DFT results

Q: What does rev-vdW-DF2//r2SCAN+rVV10 give for the removal of one surface atom as SiCl4(g) on 4H-SiC(0001), with one H on each top Si atom, after adsorbing 6.1 HCl per nm² (0.98 nm² cell) (remark: not checked against measurements; a rebuilt layer, which a real surface needn't reach; an upper bound; on the hexagonally stacked one of this polytype's two terraces)?
A: The removal energy (at the easiest site found, with any ligands taken from the surface) is 1.39 eV.

Q: What does HSE06//r2SCAN+rVV10 give for the removal of one surface atom as SF4(g) on 1L-MoS2 after adsorption of 11.5 F/nm² (1.40 nm² cell) (remark: not checked against measurements; a rebuilt layer, which a real surface needn't reach; an upper bound; its electronic state is in doubt)?
A: The removal energy (at the easiest site found, with any ligands taken from the surface) is 7.54 eV.

Q: What does RPBE//r2SCAN+rVV10 give for the removal of one surface atom as H2O(g) on initially bare wurtzite ZnO(10-10), after adsorbing 1.5 HBr per nm² (1.34 nm² cell) (remark: not checked against measurements; an upper bound)?
A: The removal energy (at the easiest site found, with any ligands taken from the surface) is 2.85 eV.

Q: What does HSE06//r2SCAN+rVV10 give for the removal of one surface atom as SiF2(g) on Si(100) slab with HF uptake of 5.1 molecules per square nanometre, built from the bare p(2×2) surface with buckled dimers (1.18 nm² cell) (remark: not checked against measurements; a rebuilt layer, which a real surface needn't reach; an upper bound)?
A: The removal energy (at the easiest site found, with any ligands taken from the surface) is 2.91 eV.

Task: estimate the HSE06//r2SCAN+rVV10 result for the removal of one surface atom as HfF4(g) on restructured a-HfO2 with F after substituting 2 F for each of 5.0 O atoms per nm² (1.20 nm² cell) (remark: not checked against measurements; a rebuilt layer, which a real surface needn't reach; an upper bound; one patch of a glass that a learned potential made).
Answer: removal energy (at the easiest site found, with any ligands taken from the surface) 2.32 eV

Task: estimate the RPBE//r2SCAN+rVV10 result for the removal of one surface atom as InCl3(g) on InP(110) + 12.2 Cl/nm² (adsorbed on the bare surface) (1.47 nm² cell) (remark: not checked against measurements; a rebuilt layer, which a real surface needn't reach; an upper bound).
Answer: removal energy (at the easiest site found, with any ligands taken from the surface) -0.60 eV

Q: What does r2SCAN+rVV10 give for the removal of one surface atom as H2O(g) on initially bare (111)-oriented bixbyite In2O3 after a surface uptake of 13.5 × 10¹⁴ H atoms/cm² (1.78 nm² cell) (remark: not checked against measurements; a rebuilt layer, which a real surface needn't reach; an upper bound; electrons probably enter the slab's conduction band, so it's sensitive to the cell and method)?
A: The removal energy (at the easiest site found, with any ligands taken from the surface) is 1.45 eV.

Q: What does rev-vdW-DF2//r2SCAN+rVV10 give for the removal of one surface atom as AlCl3(g) on initially bare AlN(10-10), after adsorbing 8.6 Cl per nm² (0.93 nm² cell) (remark: not checked against measurements; a rebuilt layer, which a real surface needn't reach; an upper bound)?
A: The removal energy (at the easiest site found, with any ligands taken from the surface) is 1.18 eV.